Computed values

the gas-phase protolysis HfCl4 + (CH3)2NNH2 → Hf(CH3N(CH3)NH)Cl3 + HCl by ωB97M-V//ωB97X-D3(BJ) -> Eckart tunnelling correction κ for the highest-energy TS at 100 °C 1, Eckart tunnelling correction κ for the highest-energy TS at 200 °C 1, Eckart tunnelling correction κ for the highest-energy TS at 300 °C 1, Eckart tunnelling correction κ for the highest-energy TS at 400 °C 1